According to DFT (r2SCAN), an O vacancy with added F near the interface of amorphous Al2O3 on amorphous In3GaZn2O8 (0.4 Å into the amorphous In3GaZn2O8 from interface 1) (remark: one site in one model; a lower structure may be missing; not checked against measurements) has a binding energy (positive if bound) relative to interstitial F 5.9 Å into the amorphous In3GaZn2O8 (Fermi level at the VBM of amorphous In3GaZn2O8) of 0.79 eV, a binding energy (positive if bound) relative to interstitial F 5.9 Å into the amorphous In3GaZn2O8 (Fermi level at mid-gap of amorphous In3GaZn2O8) of 0.79 eV and a binding energy (positive if bound) relative to interstitial F 5.9 Å into the amorphous In3GaZn2O8 (Fermi level at the CBM of amorphous In3GaZn2O8) of 0.79 eV.